| Compound | Symmetry | Case | Method | Remark | Calculated electronic band gap [eV] | experiment |
|---|---|---|---|---|---|---|
| ordered Ge0.125Si0.875 | P-4m2 | ε_biax = +1.5% in the (001) plane | HSE06 | - | 0.85 | - |
| magnesium orthosilicate | P-3m1 | - | evGW0@r²SCAN | - | 8.08 | Mg2SiO4 (forsterite, Pnma): band gap 8.8 eV |
| Ba3Ga2O6 | I4/mmm | on the lattice of Ba3In2O6 | PBEsol | - | 0.60 | - |
| Mg2YbSb2 | P-3m1 | - | rVV10 | 4f levels left out | 0.71 | - |